Simulation summary

Task: estimate the rMS-RPBEl result for a neutral native indium interstitial in tetragonal InAg$_6$Sb in P4/mmm, No. 123 (32-atom supercell, elemental reference states) (remark: doubtful: it includes the strain energy of another functional's geometry).
Answer: ΔE$_f$ 2.09 eV

Q: What does HSE give for the (110) tetragonal MgCa$_4$Sr surface in P4/mmm, No. 123 (8.5 Å thick film)?
A: The average DOS within approximately ±0.2 eV of the Fermi level is 0.900 states/eV per atom.

Task: estimate the DD-PBE0 result for orthorhombic magnesium metasilicate perovskite.
Answer: computed largest gap near E$_F$ 9.542 eV and computed ε(lowest unoccupied) − ε(highest occupied) 9.542 eV
Measurements on MgSiO3 (enstatite, Pbca) find a band gap of 8.8 eV (300 K, normal-incidence specular reflectance).

Q: What does GGA-PBEsol give for a neutral Cu vacancy (site 1 of 3) in Mg4IrCu3 in P4/mmm (32-atom cell)?
A: The average DOS within approximately ±0.4 eV of the Fermi level is 0.377 states/eV per atom.

Q: What does AM05 give for a neutral cerium vacancy in tetragonal Cr$_2$CeCSi$_2$ in P4/mmm, No. 123 (24-atom supercell, elemental reference states) (remark: doubtful: it includes the strain energy of another functional's geometry)?
A: The ΔE$_f$ is 5.00 eV.

Task: estimate the GGA-PBEsol result for the (100) monoclinic Eu$_2$CN$_2$Cl$_2$ surface in C2/m, No. 12 (9.4 Å thick film).
Answer: average nearest-neighbor distance 2.005 Å, vertical distance between the film's topmost and bottommost nuclei 7.389 Å and shortest nearest-neighbor distance 1.235 Å

Task: estimate the HSE result for bromine substituting for selenium (next to 1 Cu and 2 Sc) in monoclinic CuScBaSe$_3$ in P2$_1$/m, No. 11 (1-in-12 replacement).
Answer: computed largest gap near E$_F$ 0.968 eV and computed ε(lowest unoccupied) − ε(highest occupied) 0.000 eV

Task: estimate the LDA result for tetragonal Ga$_2$Zr$_2$Ti in P4/mbm, No. 127.
Answer: magnetization M 0.20 μ_B/atom

Task: estimate the r²SCAN result for LaAu2In2 in I4/mmm.
Answer: average DOS within approximately ±0.2 eV of the Fermi level 0.499 states/eV per atom

Q: What does r²SCAN give for the (10$\bar{1}$0) hexagonal PtCo$_4$Fe surface in P6/mmm, No. 191 (6.9 Å thick film)?
A: The surface energy is 2.31 J/m².

Q: What does HSE give for Cl substituting for I in TlBr2I in P63/mmc (1 in 8) (remark: doubtful: it includes the strain energy of another functional's geometry)?
A: The energy of substitution is 0.66 eV.

Q: What does HSE give for palladium substituting for nickel in Cu3Au-type Ni$_3$Pt (1-in-24 replacement) (remark: doubtful: the cell isn't fully relaxed)?
A: The average DOS within approximately ±0.4 eV of the Fermi level is 0.307 states/eV per atom, the electron spin polarization in an energy window around E$_F$ is -49.45 %, the total spin moment m$_s$ of the cell is 27.23 μB and the maximum atom-resolved spin moment is 1.266 μB.

Task: estimate the TM result for a neutral oxygen vacancy (6-fold site) in tetragonal perovskite NbSrO$_3$ in I4/mcm, No. 140 (40-atom supercell, elemental reference states) (remark: doubtful: it includes the strain energy of another functional's geometry).
Answer: ΔE$_f$ 6.19 eV

Task: estimate the r²SCAN+D3(BJ)-ATM result for orthorhombic Pt$_2$YLa in Amm2, No. 38.
Answer: ΔH$_f$ -1.30 eV atom⁻¹

Task: estimate the r²SCAN result for the (10-11) surface of Pt3Au2 in R-3m (9.7 Å film).
Answer: average DOS within approximately ±0.2 eV of the Fermi level 1.033 states/eV per atom

Task: estimate the r²SCAN+D3(BJ) result for the (010) α-HGaO$_2$ surface (5.9 Å thick film).
Answer: VBM depth below vacuum 7.64 eV